DFT results

bare Cu2O(111), ordered monolayer of C6H6O (R-OH → RO* + H*, R = phenyl, H* on a surface anion), 3.23 molecules per nm², 1 per cell by rev-vdW-DF2 (remark: not checked against measurements; a non-stoichiometric surface may be more stable; includes a rearrangement of the surface) -> per-molecule reaction energy ΔE_r (from the uncoated surface and gaseous reactant, ΔE_r < 0 favorable) -1.33 eV, monolayer formation energy per unit area from the uncoated surface and the gas (negative if favourable) -4.3 eV/nm²
clean Cu(100), ordered monolayer of the phosphonic acid C18H39O3P (R-PO(OH)2 → RPO3* + H2, R = octadecyl), 3.94 molecules per square nanometre, with 1 in the computational cell by optB88-vdW on rev-vdW-DF2 geometries (remark: not checked against measurements) -> per-molecule reaction energy ΔE_r (from the uncoated surface and gaseous reactant, ΔE_r < 0 favorable) -3.44 eV
clean W(110), ordered monolayer of the amine C12H27N (R-NH2 → RNH2*, R = dodecyl), 4.72 molecules per square nanometre, with 1 in the computational cell by r²SCAN+rVV10 on rev-vdW-DF2 geometries (remark: not checked against measurements) -> per-molecule reaction energy ΔE_r (from the uncoated surface and gaseous reactant, ΔE_r < 0 favorable) -2.12 eV, WF of the uncoated surface 5.02 eV
OH-terminated α-quartz SiO2(0001) with 9.7 geminal OH groups per nm², ordered monolayer of the silanetriol C12H28O3Si (O-H* + R-Si(OH)3 → O-Si(OH)2R* + H2O, R = dodecyl), 4.87 molecules per square nanometre, with 1 in the computational cell by optB88-vdW on rev-vdW-DF2 geometries (remark: not checked against measurements; the silanes aren't cross-linked; includes a rearrangement of the surface) -> per-molecule reaction energy ΔE_r (from the uncoated surface and gaseous reactant, ΔE_r < 0 favorable) -1.94 eV
TiO2(101) (anatase, clean surface), ordered monolayer of the phosphonic acid C4H11O3P (R-PO(OH)2 → RPO3H* + H*, R = butyl, H* on a surface anion), 3.45 molecules per square nanometre, with 2 in the computational cell by r²SCAN+rVV10 on rev-vdW-DF2 geometries (remark: not checked against measurements) -> per-molecule reaction energy ΔE_r (from the uncoated surface and gaseous reactant, ΔE_r < 0 favorable) -2.65 eV
clean alpha-Al2O3 (0001), ordered monolayer of the sulfonic acid C12H26O3S (R-SO3H → RSO3* + H*, R = dodecyl, H* on a surface anion), 2.56 molecules per square nanometre, with 1 in the computational cell by r²SCAN+rVV10 on rev-vdW-DF2 geometries (remark: not checked against measurements) -> per-molecule reaction energy ΔE_r (from the uncoated surface and gaseous reactant, ΔE_r < 0 favorable) -3.83 eV
bare Co(0001), ordered monolayer of the phosphonic acid C12H27O3P (R-PO(OH)2 → RPO3* + H2, R = dodecyl), 3.17 molecules per nm², 1 per cell by r²SCAN+rVV10 on rev-vdW-DF2 geometries (remark: not checked against measurements) -> per-molecule reaction energy ΔE_r (from the uncoated surface and gaseous reactant, ΔE_r < 0 favorable) -2.21 eV, WF of the uncoated surface 5.11 eV
clean Mo(110), ordered monolayer of the thiol C4H10S (R-SH → RS* + ½ H2, R = butyl), 4.09 molecules per square nanometre, with 2 in the computational cell by optB88-vdW on rev-vdW-DF2 geometries (remark: not checked against measurements) -> per-molecule reaction energy ΔE_r (from the uncoated surface and gaseous reactant, ΔE_r < 0 favorable) -2.78 eV
clean Ir(111), ordered monolayer of the thiol C4H10S (R-SH → RS* + ½ H2, R = butyl), 4.49 molecules per square nanometre, with 2 in the computational cell by r²SCAN+rVV10 on rev-vdW-DF2 geometries (remark: not checked against measurements; a thicker slab probably binds a little more strongly) -> per-molecule reaction energy ΔE_r (from the uncoated surface and gaseous reactant, ΔE_r < 0 favorable) -2.13 eV
clean Ru(0001), ordered monolayer of the thiol C2H6S (R-SH → RS* + ½ H2, R = ethyl), 5.29 molecules per square nanometre, with 1 in the computational cell by optB88-vdW on rev-vdW-DF2 geometries (remark: not checked against measurements) -> per-molecule reaction energy ΔE_r (from the uncoated surface and gaseous reactant, ΔE_r < 0 favorable) -2.18 eV
adsorbate-free monoclinic HfO2(001) surface, ordered monolayer of the carboxylic acid C11H5F17O2 (R-COOH → RCOO* + H*, R = 1H,1H,2H,2H-perfluorodecyl, H* on a surface anion), 2.53 molecules per square nanometre, with 2 in the computational cell by r²SCAN+rVV10 on rev-vdW-DF2 geometries (remark: not checked against measurements; includes a rearrangement of the surface) -> per-molecule reaction energy ΔE_r (from the uncoated surface and gaseous reactant, ΔE_r < 0 favorable) -3.78 eV
bare TiN(100), ordered monolayer of the phosphonic acid C12H27O3P (R-PO(OH)2 → RPO3H* + ½ H2, R = dodecyl), 4.48 molecules per nm², 2 per cell by BEEF-vdW on rev-vdW-DF2 geometries (remark: not checked against measurements) -> per-molecule reaction energy ΔE_r (from the uncoated surface and gaseous reactant, ΔE_r < 0 favorable) -3.36 eV, WF of the uncoated surface 3.14 eV
clean Ta(110), ordered monolayer of the thiol C2H6S (R-SH → RS* + ½ H2, R = ethyl), 5.21 molecules per square nanometre, with 2 in the computational cell by rev-vdW-DF2 (remark: not checked against measurements) -> per-molecule reaction energy ΔE_r (from the uncoated surface and gaseous reactant, ΔE_r < 0 favorable) -2.74 eV, monolayer formation energy per unit area from the uncoated surface and the gas (negative if favourable) -14.3 eV/nm², WF of the uncoated surface 5.01 eV
adsorbate-free monoclinic WO3(001) surface, ordered monolayer of the carboxylic acid C3H6O2 (R-COOH → RCOO* + H*, R = ethyl, H* on a surface anion), 1.84 molecules per square nanometre, with 1 in the computational cell by BEEF-vdW on rev-vdW-DF2 geometries (remark: not checked against measurements; protons moved, so the layer isn't quite the equation's product) -> per-molecule reaction energy ΔE_r (from the uncoated surface and gaseous reactant, ΔE_r < 0 favorable) -0.98 eV